{"compound": "La2CuTiO6", "space_group": "Pca21", "method": "HSE06", "theoretical least direct gap [eV]": 3.27, "density [g/cm³]": 6.23, "energy above competing phases [meV/atom]": 110}
{"compound": "CuTiSbS4", "space_group": "No. 62", "method": "r2SCAN+rVV10", "density [g/cm³]": 4.29, "energy above competing phases [meV/atom]": 19, "cohesive energy [eV/atom]": 4.28}
{"compound": "V25O32", "space_group": "No. 1", "method": "a test of r2SCAN+U's magnetic order (no splitting calculated)", "remark": "not an altermagnet", "mean altermagnetic splitting in HSE06 [eV]": 0.000}
{"compound": "Bi2O3", "space_group": "R-3c", "observed": "Bi2O3 (α, monoclinic, P21/c): band gap = 2.8 eV", "method": "DD-RSH-CAM with spin-orbit coupling", "theoretical band gap [eV]": 3.52}
{"compound": "Co2Sn2Ge", "space_group": "No. 164", "method": "r²SCAN", "formation energy [eV per atom]": 0.02}
{"compound": "AgInI4", "space_group": "No. 82", "method": "r²SCAN", "volume [Å³ per atom]": 43.3}
{"compound": "LiInSe2 (lithium indium diselenide)", "space_group": "No. 166", "method": "r2SCAN+rVV10", "formation energy [eV per atom]": -0.99}
{"compound": "KMnP", "space_group": "No. 194", "method": "r²SCAN", "formation energy [eV per atom]": -0.48}
{"compound": "ordered In0.25Ga0.75N", "space_group": "No. 186", "method": "r²SCAN", "density [g/cm³]": 6.40, "energy above competing phases [meV/atom]": 29, "cohesive energy [eV/atom]": 4.24}
{"compound": "CuFeHf2O6", "space_group": "No. 14", "method": "r2SCAN+U", "theoretical least direct gap [eV]": 0.87}
{"compound": "Cu4OI2", "space_group": "No. 68", "method": "r2SCAN+rVV10", "density [g/cm³]": 6.00, "energy above competing phases [meV/atom]": 165, "cohesive energy [eV/atom]": 3.36}
{"compound": "Ag2Zn2O5", "space_group": "No. 164", "method": "r²SCAN", "volume [Å³ per atom]": 11.8}
{"compound": "Al2S3 (aluminum sulfide)", "space_group": "No. 141", "method": "r²SCAN", "magnetic moment [μB per atom]": 0.00}
{"compound": "CoPd5Bi4Se4", "space_group": "No. 5", "method": "r²SCAN", "remark": "the magnetic order is undecided", "magnetic moment [μB per atom]": 0.00}
{"compound": "AlRuVO5", "space_group": "P4/nmm", "method": "r2SCAN+U", "formation energy [eV per atom]": -2.10}
{"compound": "NbTcO4", "space_group": "No. 109", "method": "HSE06", "mean altermagnetic splitting in HSE06 [eV]": 0.168}
{"compound": "NiHf2Te2(0001) surface", "space_group": "No. 164", "system": "no spin", "method": "r2SCAN+rVV10", "work function [eV]": 5.10}
{"compound": "Mn2PtAl", "space_group": "No. 139", "method": "r²SCAN", "largest atomic moment [μB]": 3.73, "magnetisation [T]": 0.00, "size of the spin polarisation at Fermi level [%]": 0.00, "lead of parallel spins over the best other order [meV per magnetic atom]": -88}
{"compound": "Ca6Si2N", "space_group": "Fm-3m", "method": "r2SCAN+rVV10", "bulk modulus [GPa]": 44}
{"compound": "Bi2MgHfO8", "space_group": "No. 44", "method": "r2SCAN+rVV10", "volume [Å³ per atom]": 12.7}
{"compound": "Th2Mn3Si", "space_group": "No. 166", "method": "r²SCAN", "formation energy [eV per atom]": -0.20}
{"compound": "Y2Mg2O5", "space_group": "No. 155", "method": "r²SCAN", "density [g/cm³]": 4.42, "energy above competing phases [meV/atom]": 123, "cohesive energy [eV/atom]": 6.22}
{"compound": "IrWO5", "space_group": "P-1", "method": "r2SCAN+rVV10", "theoretical band gap [eV]": 0.00}
{"compound": "Zr3O(11-26) surface", "space_group": "No. 167", "method": "r²SCAN", "surface energy [J/m²]": 2.01}